Calculated properties

crystal & space group & case & theory & remark & result \\
\hline
BiMgRbCl6 & P312, no. 149 & neutral Ar_i, 27-site supercell, all Δμ = 0 relative to the elemental phases & HSE06 & doubtful: it includes the strain energy of another functional's geometry & defect formation energy 0.58 eV \\
TaNi & P4/nmm & V substituting for Ta, 1 in 16 & HSE06 & - & ΔE_sub 0.49 eV \\
(110) V2HfO6 surface & C2/m, no. 12 & 12.9 Å thick film & HISS & - & conduction band minimum below the vacuum level 3.78 eV \\
ordered K0.5Na0.5RuO3 & C2/c, no. 15 & - & PBEsol & not the ground state & arithmetic mean of the Voigt and Reuss shear moduli 9.84 GPa; VRH Young's modulus 25.67 GPa; maximum spin magnetic moment on a single atom 0.452 μ_B; ν_H 0.304; speed of sound (longitudinal, polycrystalline) 3.301 km/s; v_t (polycrystal) 1.751 km/s \\
RuPt2NiAl4 & I4/mmm & neutral Ru-on-Al antisite, 32-atom cell, from the pure elements & MACE-MPA-0 (machine-learned potential) & - & defect formation energy 2.32 eV \\
(110) Bi2InY surface & P4/mmm, no. 123 & 5.9 Å thick film & r²SCAN & - & work function φ 3.98 eV \\
Cu5Pt3Ni3W & Cm, no. 8 & - & EAM (force field) & doubtful: it relaxed to a cell whose proportions differ from the given one's by over 8% & compression modulus 161 GPa \\
SnCu2Pd2 & C2/m, no. 12 & - & optB88-vdW & doubtful: it includes the strain energy of another functional's geometry & formation energy from the elements -0.13 eV/atom \\